DFT results

Nb2CoGa3 in P63/mmc, no. 194 by DFT (r2SCAN) → G 105 GPa, tensile modulus 262 GPa
EuGe2-type SrGe2 by DFT (r2SCAN) → G 33 GPa, tensile modulus 81 GPa